According to SevenNet-l3i5 (machine-learned potential), SrPt2Au3 (space group P6/mmm, No. 191) has a volume of 20.9 Å³/atom.
According to DFT-HSE06, CoAu2CuSn2 (space group Immm, No. 71) (remark: not the ground state; doubtful) has a shear modulus (VRH average) of 29.28 GPa, an E_VRH of 79.59 GPa, a Poisson's ratio (Hill) of 0.359, a longitudinal sound speed in the polycrystalline material of 3.427 km/s, a v_t (polycrystal) of 1.607 km/s and a Debye characteristic temperature from elastic data of 204.0 K.
At the r2SCAN+D3(BJ) level, H2InI5 (space group P1, No. 1) shows a hole conductivity effective mass (directional harmonic mean) of 0.900 m0.
According to HSE12s, TiMnPt2 (space group I4/mmm, No. 139) has a net magnetic moment μ of 1.20 μB per atom.
According to PET-OMAD-S (machine-learned potential), Ti5Zr (space group P-62m, No. 189) has a volume of 17.7 Å³/atom.
According to DFT-r2SCAN, orthorhombic perovskite yttrium scandate has a formation energy per atom of -3.87 eV per atom.
According to DD-r2SCANH, YSc2Ga2N5 (space group R-3m, No. 166) has a theoretical energy gap of 2.14 eV.
At the DFT-PBEsol level, Ti3Cd2 (space group R-3m, No. 166) shows a formation energy per atom of 0.09 eV per atom.
At the DFT-PBEsol level, geikielite (magnesium metatitanate) (uniaxial strain ε = -3.6% along [1-100]) shows a lowest zone-centre optic mode frequency (negative when imaginary) of 220.0 cm^-1, an average high-frequency dielectric constant of 4.744 and a polarization-averaged long-wavelength refractive index of 2.178. Measurements on unstrained MgTiO3 (geikielite (hexagonal), R-3) find a refractive index of 2.19 (mean index).
At the GFN1-xTB (tight binding) level, Pb4Se2TeS (space group Cm, No. 8) shows a Debye characteristic temperature from elastic data of 176.3 K.
At the DFT-r2SCAN level, NaLiCdO2 (space group P3m1) (+1.5% biaxial strain in the (11-20) plane) (remark: without LO-TO splitting) shows a highest Γ-point phonon frequency of 499 cm^-1.
At the LAK level, Ca2AuN (space group R3m) (remark: doubtful: it includes the strain energy of another functional's geometry) shows a formation energy per atom of -0.94 eV per atom.
At the rVV10 level, CrBr2Cl (space group P1, No. 1) shows a bulk modulus B_0 of 23 GPa.
According to DFT (LDA), TiWRu6 (space group P4/mmm, No. 123) has a theoretical energy gap of 0.00 eV.
At the r2SCAN+SOC level, ZrAuPb (space group P-6m2, No. 187) (lattice fixed to that of ZrAuGa) shows a density of states within about 0.4 eV of the Fermi energy of 0.512 states/eV per atom.
At the DFT-PBEsol level, V2PtGa (space group P4/mmm) shows a density of states within about 0.2 eV of the Fermi energy of 1.011 states/eV per atom, an avg. Fermi velocity v_F of 3.201 10⁵ m/s, a shear modulus (VRH average) of 56.51 GPa, an E_VRH of 155.7 GPa, a C11 of 240.2 GPa and a C12 of 215.3 GPa.